Simulation summary

* monoclinic KOsO₂(OH)₂ (P2₁): DFT-r2SCAN ρ 5.93 g/cm^3, signed distance to the hull of all other phases (positive above) 99 meV per atom, E_coh 4.34 eV per atom
* tetragonal KAuC₂ (P4/mmm): DFT-r2SCAN net magnetic moment μ 0.0 μ_B/atom
* rhombohedral PaTaN₃ (R3c): DFT-r2SCAN enthalpy of formation -1.6 eV per atom
* tetragonal Ba₃Bi₂O₆ (I4/mmm): GW (G0W0@HSE06) calculated electronic band gap 1.7 eV
* tetragonal AlGeSbO₆ (P4₂nm): DFT-r2SCAN enthalpy of formation -2.2 eV per atom
* cubic YbBe₂ (Fd3̄m): DFT-r2SCAN net magnetic moment μ 0.0 μ_B/atom
* Ca (Im-3m): DFT-PBE ρ 1.58 g/cm^3, signed distance to the hull of all other phases (positive above) 17 meV per atom, E_coh 1.89 eV per atom, DOS at E_F 1.76 per eV per atom; vs observed: density 1.52 g/cm³ (bcc, 753 K); Ca (Fm-3m): cohesive energy 177.8 kJ/mol (standard enthalpy of atomization)
* vacancy-ordered double perovskite Cs₂RhCl₆: r2SCAN+rVV10 ρ 3.75 g/cm^3, signed distance to the hull of all other phases (positive above) -16 meV per atom, E_coh 3.26 eV per atom
* trigonal SrMn₅O₆ (P31m): r2SCAN+U max. atomic moment 4.01 Bohr magnetons, magnetisation μ_0M 0.00 T, energy of the lowest non-ferromagnetic order relative to the ferromagnetic state -105 meV per magnetic atom
* MnRuO4 (I41md): r2SCAN+U ρ 6.11 g/cm^3
* monoclinic NaCoF₃ (P2₁/c): a test of r2SCAN+U's magnetic order (no splitting calculated) HSE06 mean altermagnetic band splitting 0.000 eV
* NaRuWO6 (F-43m): DFT-r2SCAN max. atomic moment 1.10 Bohr magnetons, magnetisation μ_0M 0.00 T, magnitude of the spin polarization at the Fermi level 0.0 %, energy of the lowest non-ferromagnetic order relative to the ferromagnetic state -172 meV per magnetic atom
* trigonal Ba₂AuN (P3̄m1): r2SCAN+rVV10 ρ 7.38 g/cm^3, signed distance to the hull of all other phases (positive above) 36 meV per atom, E_coh 3.95 eV per atom
* rhombohedral K₂MnIrO₆ (R3): DFT-HSE06 E_g^HSE06 1.54 eV
* orthorhombic Na₂CdCl₄ (Imma): DFT-r2SCAN ρ 2.73 g/cm^3, E_coh 2.97 eV per atom
* orthorhombic CdZnNCl (Pnma): DFT-r2SCAN enthalpy of formation -0.5 eV per atom
* SnIrS (P21/c): DFT-PBEsol net magnetic moment μ 0.0 μ_B/atom
* KLiPbCl6 (P-31c): r2SCAN+rVV10 enthalpy of formation -1.5 eV per atom
* trigonal CuMnWCl₆ (P3): r2SCAN+U ρ 4.00 g/cm^3, signed distance to the hull of all other phases (positive above) 26 meV per atom
* orthorhombic GdPt₂Si (Pnma): DFT-PBE ρ 13.26 g/cm^3, signed distance to the hull of all other phases (positive above) -16 meV per atom, E_coh 5.96 eV per atom, DOS at E_F 0.42 per eV per atom
* LiScZrO4 (Pmc21): DD-r2SCANH with spin-orbit coupling calculated electronic band gap 6.8 eV
* orthorhombic RbLiZrF₆ (Immm): DFT-r2SCAN enthalpy of formation -3.6 eV per atom
* monoclinic AgAuSe₃ (C2/c), NSP calculation: r2SCAN+rVV10 ρ 7.45 g/cm^3, E_coh 2.95 eV per atom
* tetragonal FrSrSb (P4/nmm): DFT-HSE06 calculated E_g (direct) 1.75 eV
* orthorhombic AgBiCr₂O₆ (Imm2): DFT-r2SCAN enthalpy of formation -1.6 eV per atom
* tetragonal BaAuGe₃ (I4mm): DFT-PBE ρ 7.86 g/cm^3, signed distance to the hull of all other phases (positive above) -29 meV per atom, E_coh 3.69 eV per atom, DOS at E_F 0.25 per eV per atom
* orthorhombic Cs₅Rb₃Sn₄Cl₁₆ (Pmc2₁): r2SCAN+rVV10 ρ 3.18 g/cm^3, signed distance to the hull of all other phases (positive above) 43 meV per atom, E_coh 3.32 eV per atom
* orthorhombic Rb₂CuAsSe₄ (Fddd): r2SCAN+rVV10 signed distance to the hull of all other phases (positive above) 39 meV per atom
* orthorhombic KTiF₅ (Imma): DFT-PBEsol mean atomic volume 16 Å³ per atom
* trigonal Rb₂PdC₂ (P3̄m1): r2SCAN+rVV10 shear modulus G 15 GPa, Young modulus 39 GPa
* hexagonal CaPt₂Be (P6₃/mmc): r2SCAN+rVV10 enthalpy of formation -0.7 eV per atom
* UCoSi2 (Cmcm), no spin: DFT-r2SCAN enthalpy of formation -0.4 eV per atom